Computed values

hybrid DFT (HSE06) predicts that CsBaBi [Pnma] has a formation energy of -0.84 eV per atom. DFT (r2SCAN) gives Li4CaN2 [I41/amd] a formation energy of -0.59 eV per atom.